formula & case & functional & remark & result \\
\hline
amorphous InGaZnO_x (In/Ga/Zn molar ratio 2/1/2) & O atom (neighbours Ga at 1.91 Å (which has 5 O), Zn at 1.97 Å (4 O), Zn at 2.01 Å (5 O), Zn at 2.06 Å (4 O)), defect-free, melt-quenched sample 5, broadened by 1 eV, energy scale aligned to the experimental peak of ZnO & r2SCAN with a full core hole & not checked against measurements; a learned potential made the glass & absolute height of the 1st of 3 peaks in the oxygen K-edge absorption spectrum 1.11 Mb; O K-edge absorption cross section at the 2nd of 3 peaks 0.71 Mb; O K-edge absorption cross section at the 3rd of 3 peaks 0.53 Mb \\
β-Si3N4(0001) with 6.0 NH2/nm² and 6.0 NH/nm² & band of the C-C stretch of CH3 bonded to C (mixed with the N-C stretch of CH3 bonded to N; one mode per cell) at the reacting site after the step N-Hf(NH2)(NEtMe)2* + NH3 → N-Hf(NH2)2(NEtMe)* + HNEtMe (earlier: Hf(NEtMe)4 binds at N-H and loses NEtMe as HNEtMe, then NH3 replaces the grafted group's NEtMe with NH2, releasing HNEtMe), simulation cell of 1.5 nm² & DFT-PBEsol & not checked against measurements; the product may have lower forms; rough, from few k-points & total in-plane IR intensity per cell (both components added) 41 km/mol \\
sinoite (disilicon dinitride oxide) & vanadium atom occupying a silicon lattice site, charge 0, spin 1/2, about C1 symmetry, nucleus: Si with 1 O at 1.62 Å and 3 N at 1.71 to 1.73 Å, 3.16 Å from the atom with the most spin & hybrid DFT (HSE06) & - & atomic spin population (Voronoi partitioning) 0.006 electrons; local s-channel spin population (PAW-sphere projection) 0.002 electrons; N_p↑ − N_p↓ in the atom's PAW sphere 0.003 electrons; d-projected spin magnetization within the atom's PAW sphere 0.001 electrons \\
gaseous Ti(NHtBu)(OMe)3⁻ & doublet, anion of: (tert-butylamido)trimethoxotitanium & ωB97X-D3(BJ) & - & maximum bond angle θ(O-Ti-O) 117 degrees \\